Simulation summary

| formula | space group | method | median energy of optical excitations [eV] |
|---|---|---|---|
| Cd₂PbSe₂Te | P3m1, no. 156 | HSE06+BSE | 3.650 |
| SiH4 | C2/c | HSE06+BSE | 6.989 |
| KNbO3 | Pm-3m | r2SCAN | 5.513 |
| YBiCu₂Te₄ | P2/m, no. 10 | mBJ | 3.105 |